SiO2(101) (α-cristobalite, 4.9 single silanols/nm²), band of the symmetric N-C stretch of CH3 bonded to N (3 modes per cell) at the reacting site after the step Hf-O-H* + Zr(NMe2)4 → Hf-O-Zr(NMe2)3* + HNMe2 (earlier: HfCl4 binds at O-H and loses Cl as HCl, then H2O replaces the grafted group's Cl with OH, releasing HCl (three times)), simulation cell of 1.6 nm² by r2SCAN+rVV10 (remark: such values missed their lab check in r2SCAN+rVV10; the product may have lower forms) -> harmonic wavenumber of the band's lowest mode 931 cm-1, harmonic wavenumber of the band's highest mode 974 cm-1